Calculated properties

r2SCAN+rVV10 gives the (0001) gamma-InSe surface in R3m a surface energy of 0.13 J/m2.
r2SCAN gives the (021) surface of Mg3Zn5Pt4O16 in Cm (remark: may be polar) a surface energy of 1.40 J/m2.
r2SCAN predicts that the (001) surface of rubidium copper thorium sulfide Rb<sub>2</sub>Cu<sub>2</sub>ThS<sub>4</sub> in C2/m has a surface energy of 0.29 J/m2.
r2SCAN+rVV10 gives the (211) CsNO<sub>3</sub> surface in Pnma (remark: perhaps lowered by a distortion) a surface energy of 0.31 J/m2.
r2SCAN predicts that the (001) AgSc<sub>31</sub>Se<sub>32</sub>S<sub>16</sub> surface in C2/m has a surface energy of 0.64 J/m2.
r2SCAN gives the (10-14) Sc<sub>15</sub>VRu<sub>8</sub>OsPt<sub>7</sub> surface in R3m a surface energy of 1.96 J/m2.
r2SCAN predicts that the (110) surface of La3Sc5O12 in Ia-3d has a surface energy of 1.66 J/m2.
r2SCAN predicts that the (331) surface of NbFeSb in F-43m (no spin) (remark: may be polar) has a surface energy of 2.23 J/m2.
r2SCAN gives the (001) MnP-type RhGe surface a surface energy of 1.65 J/m2.
r2SCAN+rVV10 predicts that the (130) surface of LiGaSe2 in Pmc21 has a surface energy of 0.45 J/m2.
r2SCAN predicts that the (110) ordered BeGe<sub>0.5</sub>Si<sub>0.5</sub>N<sub>2</sub> surface in Pc (remark: may be polar) has a surface energy of 2.31 J/m2.
r2SCAN gives the (11-20) surface of strontium iridium oxide Sr<sub>4</sub>IrO<sub>6</sub> in R-3c a surface energy of 0.90 J/m2.
r2SCAN+rVV10 gives the (21-34) surface of In7AsP6 in R3 a surface energy of 0.83 J/m2.
r2SCAN predicts that the (131) surface of AcInGe in Cmcm (remark: perhaps lowered by a distortion) has a surface energy of 0.50 J/m2.
r2SCAN+rVV10 predicts that the (01-12) surface of lutetium scandium antimonide LuScSb<sub>2</sub> in P-3m1 has a surface energy of 1.19 J/m2.
r2SCAN+rVV10 predicts that the (10-10) surface of Ba-Ir compound Ba<sub>2</sub>Ir in P-3m1 (remark: perhaps lowered by a distortion) has a surface energy of 0.24 J/m2.
r2SCAN+rVV10 predicts that the (120) GeTe<sub>3</sub> surface in Pmm2 has a surface energy of 0.30 J/m2.
r2SCAN predicts that the (150) surface of Ba-Ir-Au compound Ba<sub>2</sub>IrAu<sub>2</sub> in Cmcm has a surface energy of 0.55 J/m2.
r2SCAN+rVV10 predicts that the (100) surface of sodium molybdenum telluride Na<sub>2</sub>Mo<sub>3</sub>Te<sub>4</sub> in P-1 has a surface energy of 0.38 J/m2.
r2SCAN gives the (40-1) surface of scandium carbide Sc<sub>3</sub>C<sub>2</sub> in C2/m a surface energy of 1.32 J/m2.
r2SCAN+rVV10 predicts that the (100) surface of Cs2Cd6S7 in P-421m has a surface energy of 0.43 J/m2.
r2SCAN predicts that the (023) TiTa<sub>2</sub>ON<sub>4</sub> surface in Cmcm has a surface energy of 1.12 J/m2.
r2SCAN gives the (01-11) SrAlGeH surface in P3m1 (remark: may be polar) a surface energy of 1.08 J/m2.
r2SCAN+rVV10 predicts that the (10-11) Ba<sub>6</sub>WO<sub>6</sub>F<sub>6</sub> surface in R-3 has a surface energy of 0.67 J/m2.
r2SCAN+rVV10 gives the (012) surface of (CO2)2(SO3) in P21 a surface energy of 0.13 J/m2.
r2SCAN predicts that the (11-21) surface of Na-Ni-Ag-Sn compound Na<sub>3</sub>NiAg<sub>2</sub>Sn<sub>3</sub> in P-62m (spin-restricted) has a surface energy of 0.55 J/m2.
r2SCAN+rVV10 predicts that the (001) surface of InGa3Se5 in C2 has a surface energy of 0.46 J/m2.
r2SCAN+rVV10 predicts that the (10-11) surface of copper tantalum oxide CuTaO<sub>3</sub> in R-3c has a surface energy of 1.21 J/m2.
r2SCAN gives the (110) surface of sodium rhodium hydride NaRh<sub>2</sub>H<sub>7</sub> in Cmmm a surface energy of 0.66 J/m2.
r2SCAN gives the (112) surface of hafnium zirconium tungsten oxide Hf<sub>7</sub>Zr<sub>8</sub>WO<sub>32</sub> in I-42m a surface energy of 1.31 J/m2.
r2SCAN+rVV10 predicts that the (21-30) SF<sub>6</sub> surface in P-3m1 has a surface energy of 0.11 J/m2.
r2SCAN gives the (110) pyrochlore Lu<sub>2</sub>Ti<sub>2</sub>O<sub>7</sub> surface a surface energy of 1.34 J/m2.